HISS gives a defect pair of a vacant gallium site and sulfur at the oxygen position in β-Ga2O3 (Ga site with 4 O neighbours at a mean 1.84 Å and O site with 3 Ga neighbours at a mean 1.87 Å, magnetic moment 0 μ_B at q = +1 and 1 μ_B at q = 0) (remark: one charge is never the lowest (negative U); the same atoms are lower as another defect; a lower electronic state was found; it has rearranged away from the named sites; such values missed their lab check) a relaxation energy in charge state +1, from the equilibrium geometry of charge state 0 of 3.15 eV, a Huang–Rhys factor in charge state +1, starting from the geometry of charge state 0 of 42, an effective phonon energy ħΩ in charge state +1, along the +1/0 configuration coordinate of 74 meV and an effective phonon energy ħΩ in charge state 0, along the +1/0 configuration coordinate of 40 meV.
HISS gives B on Si's site next to P on Si's site in α-quartz SiO2 [P3221] (net spin 1 μB at charge -1 and 0 μB at charge -2, in a metastable form at charge -2) (remark: one charge is never the lowest (negative U); the pair isn't bound at some charges; such values missed their lab check) a relaxation energy in charge state -1, from the equilibrium geometry of charge state -2 of 2.50 eV, a Huang–Rhys factor in charge state -1, starting from the geometry of charge state -2 of 52, an effective phonon energy ħΩ in charge state -1, along the -1/-2 configuration coordinate of 44 meV, a relaxation energy in charge state -2, from the equilibrium geometry of charge state -1 of 2.51 eV, a Huang–Rhys factor in charge state -2, starting from the geometry of charge state -1 of 81 and an effective phonon energy ħΩ in charge state -2, along the -1/-2 configuration coordinate of 28 meV.
HSE06 predicts that iron at the lanthanum position in hexagonal La2O3 (net magnetization 6 μB (q = +3), 7 μB (q = +2), metastable geometry for q = +3) (remark: the same atoms are lower as another defect; may be a broken-symmetry spin state; from an extrapolated curve; such values missed their lab check) has a relaxation energy in charge state +3, from the equilibrium geometry of charge state +2 of 0.94 eV and a Huang–Rhys factor in charge state +3, starting from the geometry of charge state +2 of 33.
DD-r²SCAN gives a defect pair of the vacancy and a substitutional phosphorus impurity in Ge-I (M_tot = 0 μ_B at q = -1, M_tot = 1 μ_B at q = -2) (remark: the spin is unsure; depends on the cell's size; such values missed their lab check) a relaxation energy in charge state -1, from the equilibrium geometry of charge state -2 of 0.03 eV, a Huang–Rhys factor in charge state -1, starting from the geometry of charge state -2 of 3.2, an effective phonon energy ħΩ in charge state -1, along the -1/-2 configuration coordinate of 9 meV, a relaxation energy in charge state -2, from the equilibrium geometry of charge state -1 of 0.04 eV, a Huang–Rhys factor in charge state -2, starting from the geometry of charge state -1 of 4.2 and an effective phonon energy ħΩ in charge state -2, along the -1/-2 configuration coordinate of 10 meV.